rev-vdW-DF2 gives the reaction CH2CH(CH2)O* + O* → CH2CH(CH)O* + OH* on the Mo(321) surface (remark: this method missed its lab check) an activation barrier from the separately adsorbed reactants of 1.77 eV.